First-principles data

Task: estimate the DFT-r2SCAN result for magnesium hafnium titanium nitride (Mg2HfTiN4) [P2/m] (remark: has imaginary modes).
Answer: most imaginary phonon frequency -181 cm-1 and highest phonon frequency 719 cm-1